Computed values

Calculations on a regular Ge-Ge bond with an added O atom near the nitrided GeO2/Ge(001) interface (1.1 Å from interface 2 on the Ge side) with HSE06 (remark: one site in one model; shallow levels aren't counted; the defect moves or rebonds away from this site) yield a stable charge across the gap of Ge of 0.00 e.